| Formula | Space group | Theory | Result |
|---|---|---|---|
| Cs2Na12Te7 | P-6 | r2SCAN+rVV10 | dNN(Na–Te) 3.00 angstrom; dNN(Cs–Te) 3.92 angstrom |
| V12FeSn3 | Pmmm | r2SCAN | shortest V–V bond length 2.20 angstrom; dNN(V–Fe) 2.59 angstrom; dNN(V–Sn) 2.71 angstrom |
| SrGa4Se7 | Pmn2_1 | r2SCAN+rVV10 | dNN(Ga–Se) 2.37 angstrom; dNN(Sr–Se) 3.21 angstrom |
| Nb4Pd3Se12 | C2/m | r2SCAN+rVV10 | dNN(Pd–Se) 2.43 angstrom; dNN(Nb–Se) 2.53 angstrom |
| Na3Mn3CrSe8 | R-3m | r2SCAN | dNN(Cr–Se) 2.55 angstrom; dNN(Mn–Se) 2.56 angstrom; dNN(Na–Se) 2.95 angstrom |
| Nb12Al3Sb | Pmmm | r2SCAN | shortest Nb–Nb bond length 2.51 angstrom; dNN(Nb–Al) 2.86 angstrom; dNN(Nb–Sb) 2.94 angstrom |
| NaScAt4 | P2/m | r2SCAN+rVV10 | dNN(Sc–At) 2.96 angstrom; dNN(Na–At) 3.21 angstrom |
| Ag(PF6)2 | P-1 | r2SCAN+rVV10 | dNN(P–F) 1.55 angstrom; dNN(Ag–F) 2.11 angstrom |
| YbCu2Ge2 | I4/mmm | r2SCAN | dNN(Cu–Ge) 2.42 angstrom; dNN(Yb–Ge) 3.11 angstrom |
| PbNi(SO4)2 | C2/m | r2SCAN+U | dNN(S–O) 1.45 angstrom; dNN(Ni–O) 2.01 angstrom; dNN(Pb–O) 2.60 angstrom |
| Bi2InO4Br | P4/mmm | r2SCAN | dNN(Bi–O) 2.22 angstrom; dNN(In–O) 2.32 angstrom; dNN(Bi–Br) 3.47 angstrom |
| MnGa2O4 | I-4 | r2SCAN+U | dNN(Ga–O) 1.84 angstrom; dNN(Mn–O) 2.08 angstrom |
| Ca3Pd7Si4 | C2/m | r2SCAN | dNN(Pd–Si) 2.40 angstrom; dNN(Ca–Pd) 2.94 angstrom; dNN(Ca–Si) 2.96 angstrom |
| Pd2IrSe6 | C2/m | r2SCAN+rVV10 | dNN(Ir–Se) 2.48 angstrom; dNN(Pd–Se) 2.51 angstrom |
| RbK5Cl6 | C2/m | r2SCAN+rVV10 | dNN(K–Cl) 3.07 angstrom; dNN(Rb–Cl) 3.21 angstrom |
| Ti4V2In3C3 | C2/c | r2SCAN | dNN(V–C) 2.04 angstrom; dNN(Ti–C) 2.12 angstrom; dNN(Ti–In) 2.96 angstrom |
| Li3AgSe2 | Ibam | r2SCAN | dNN(Ag–Se) 2.47 angstrom; dNN(Li–Se) 2.57 angstrom |
| Na4SnSi2Se6 | C2 | r2SCAN | dNN(Si–Se) 2.28 angstrom; dNN(Na–Se) 2.96 angstrom; dNN(Sn–Se) 3.03 angstrom |
| K2Cr2SnS6 | C2/m | r2SCAN | dNN(Cr–S) 2.44 angstrom; dNN(Sn–S) 2.56 angstrom; dNN(K–S) 3.14 angstrom |
| TlSr2Al2F11 | I4/mmm | r2SCAN | dNN(Al–F) 1.79 angstrom; dNN(Sr–F) 2.62 angstrom; dNN(Tl–F) 2.92 angstrom |
| Ag3Sc3SnSe8 | R-3m | r2SCAN | dNN(Sc–Se) 2.71 angstrom; dNN(Sn–Se) 2.72 angstrom; dNN(Ag–Se) 2.86 angstrom |
| Cr9(PO4)8 | P-1 | r2SCAN+U | dNN(P–O) 1.49 angstrom; dNN(Cr–O) 1.86 angstrom |
| Ba4YSn3O12 | Im-3m | r2SCAN | dNN(Sn–O) 2.00 angstrom; dNN(Y–O) 2.20 angstrom; dNN(Ba–O) 2.97 angstrom |
| CuAu4Al2 | R-3m | r2SCAN | dNN(Au–Al) 2.60 angstrom; dNN(Cu–Au) 2.71 angstrom |
| Co2Sn5 | C2/c | r2SCAN | dNN(Co–Sn) 2.58 angstrom |
| AgTiO3 | P-1 | r2SCAN | dNN(Ti–O) 1.79 angstrom; dNN(Ag–O) 2.01 angstrom |
| CaNiIn | Pnma | r2SCAN | dNN(Ni–In) 2.68 angstrom; dNN(Ca–Ni) 3.01 angstrom |
| EuMnPO | Pmc2_1 | r2SCAN | dNN(Mn–O) 1.98 angstrom; dNN(Eu–O) 2.36 angstrom; dNN(Mn–P) 2.41 angstrom |
| Cd4Al6O12Se | I-43m | r2SCAN | dNN(Al–O) 1.75 angstrom; dNN(Cd–O) 2.21 angstrom; dNN(Cd–Se) 2.64 angstrom |
| Tb2Ni2Sn | Immm | r2SCAN | shortest Ni–Ni bond length 2.37 angstrom; dNN(Ni–Sn) 2.68 angstrom; dNN(Tb–Ni) 2.95 angstrom |
| Mg3Rh4Sn4 | Immm | r2SCAN | dNN(Rh–Sn) 2.60 angstrom; dNN(Mg–Rh) 2.81 angstrom |
| MgIr2B2 | I4/mmm | r2SCAN | shortest B–B bond length 1.88 angstrom; dNN(Ir–B) 2.21 angstrom; dNN(Mg–Ir) 2.79 angstrom |